formula	space group	case	functional	result
Li2Mg3Si2	P42mc	-	r2SCANh	net magnetic moment 0.00 μB per atom
monoclinic Cu2ZnSiTeSe3	Cm	-	r2SCAN+rVV10	largest acousto-optic figure of merit for longitudinal sound 36.38 10⁻¹⁵ s³/kg; largest Brillouin figure n⁷p²/ρv 325.8 10⁻⁹ m² s/kg; change of the mean refractive index with pressure -10.81 10⁻³ per GPa; largest stress-optic coefficient 41.8 per TPa
tetragonal CuGa2AsSe2	I-4m2	-	DFT (r2SCAN)	density 5.45 g/cm³; energy above competing phases 12 meV/atom; cohesive energy 3.44 eV/atom
orthorhombic Mn5Co6As (manganese cobalt arsenide)	Cmmm	-	DFT-PBEsol	phonon-limited resistivity at 300 K along the best direction 24.85 μΩ cm
MoCoB	Pnma	-	DFT (r2SCAN)	net magnetic moment 0.00 μB per atom
cubic Mg2PdIn intermetallic	F-43m	-	DFT (r2SCAN)	spin polarisation of the current, negative for the minority spin 0.00 %; lowest plasma frequency of any direction 6.95 eV; highest plasma frequency of any direction 6.95 eV; resistivity times mean free path 12.4 10⁻¹⁶ Ω m²; resistivity times mean free path, along the best axis 12.4 10⁻¹⁶ Ω m²; resistivity times mean free path, along the worst axis 12.4 10⁻¹⁶ Ω m²
tetragonal Ca2Sc2Pb2O (calcium scandium lead oxide)	I4/mmm	(001) face	DFT (r2SCAN)	work function 2.95 eV
tetragonal Ni6GaAs (nickel gallium arsenide)	P4/mmm	-	DFT (r2SCAN)	shear modulus 89 GPa; Young's modulus 233 GPa
tetragonal AuSn3Se2 (gold tin selenide)	I4/mmm	-	Meep, on r2SCAN+rVV10	wire-grid extinction ratio at 193 nm 8.4 dB; wire-grid transmittance at 193 nm 23 %
ZrTi2O	Cmmm	(100) surface	DFT (r2SCAN)	work function 3.92 eV
tetragonal CaAg2Ge2 (calcium silver germanide)	I4/mmm	-	G0W0 from r2SCAN	lifetime of electrons at 2 eV by G0W0 13.3 fs; inelastic mean free path of electrons at 2 eV by G0W0 9.4 nm; inelastic mean free path of electrons at 5 eV by G0W0 1.49 nm; lifetime of holes at 2 eV by G0W0 5.4 fs; inelastic mean free path of holes at 2 eV by G0W0 3.7 nm
NaAgGa2O4	P21	(10-1) surface	DFT (r2SCAN)	work function 4.15 eV
orthorhombic Sr3ZnGa intermetallic	Cmcm	-	r2SCAN+rVV10	density 3.95 g/cm³; energy above competing phases 23 meV/atom; cohesive energy 2.37 eV/atom; states at Fermi level 0.63 per eV per atom
monoclinic BaSnO2 (barium tin oxide)	P21/c	(010) face	DFT (r2SCAN)	ionization potential 3.57 eV
monoclinic Fe2Al9 intermetallic	P21/c	(101) face	DFT (r2SCAN)	surface energy 1.31 J/m²
tetragonal ZrRhCu2 intermetallic	I4/mmm	-	r2SCAN+rVV10	calculated band gap 0.00 eV
Sc4BS3	Cmmm	-	DFT (r2SCAN)	formation energy -1.79 eV per atom
orthorhombic Ba2Si (dibarium silicide)	Pnma	-	hybrid DFT (HSE06)	calculated least direct gap 0.33 eV; density 4.34 g/cm³; energy above competing phases -33 meV/atom
tetragonal Al2SeS2	I41md	-	r2SCAN+rVV10	shear modulus 23 GPa; Young's modulus 57 GPa
monoclinic Hf2Zr2O (hafnium zirconium oxide)	C2/m	spin-orbit: if heavy	derived from Eliashberg theory (on r2SCAN's linear response, with PBEsol's spin-orbit correction)	depairing current density without defects 0.00 MA/cm²
trigonal BaGe4O9 (barium tetragermanate)	P321	-	DFT (r2SCAN)	bulk modulus 99 GPa
Y2Be2SiO7	P-421m	-	DFT (r2SCAN)	formation energy -3.45 eV per atom
trigonal BaTa2O6 (barium metatantalate)	P-31m	-	an optimally tuned hybrid (PBE-based)	tuned share of exact exchange at short range 25.4 %; spread of the Wannier function that it's tuned on 1.16 Å²
monoclinic Ag2Al2Te3Se	C2	bands: r2scan, direction: fastest, kelvin: 300, field: 100, length: 50	Monte Carlo on r2SCAN's valleys	mean velocity of electrons over their first 50 nm at 100 kV/cm 3.19 10⁷ cm/s; electron mobility along the field by Monte Carlo 1100 cm²/(V s)